compound & system & functional & remark & result \\
\hline
hydroxylated α-Al2O3(0001), with 15.3 bridging OH per nm² & C atom (in a molecule with no bond to the surface; bonded to 4 C; C-C 1.51 to 1.54 Å) of intact adsorbed 2,2,6,6-tetramethyl-3,5-heptanedione (enol), coverage 0.73 per nm² & r2SCAN ΔSCF on r2SCAN+rVV10 geometries & not checked against measurements & core-level C 1s binding-energy shift (relative to C bonded to 4 C in gaseous Hthd, 1.51, 1.53, 1.54 and 1.54 Å from its heavy neighbours) -0.30 eV; initial-state part of the C 1s shift (relative to C bonded to 4 C in gaseous Hthd, 1.51, 1.53, 1.54 and 1.54 Å from its heavy neighbours) 0.36 eV; final-state (screening) part of the C 1s shift (relative to C bonded to 4 C in gaseous Hthd, 1.51, 1.53, 1.54 and 1.54 Å from its heavy neighbours) -0.66 eV \\
gas-phase reaction between GeCl$_{4}$ and SiHCl yielding the insertion product GeCl$_{3}$SiHCl$_{2}$ & - & r2SCAN-D4//ωB97X-D3(BJ) & - & ΔH of reaction at 298 K -255.4 kJ/mol \\